First-principles data

According to PET-OMAD-S (machine-learned potential), tetragonal RhTa2Zr2 (#139) has a G_VRH of 45.47 GPa, a VRH-averaged elastic modulus E of 123.7 GPa, a C11 of 197.2 GPa, a C12 of 129.1 GPa, a C13 of 117.9 GPa and a C33 of 206.2 GPa.